DFT results

optB88-vdW predicts that AgPdAl3 (P3m1) (remark: doubtful: it includes the strain energy of another functional's geometry) has a ΔH_mix relative to Ag2Al3 (P-3m1) and Pd2Al3 (P-3m1) of -31.67 meV per atom.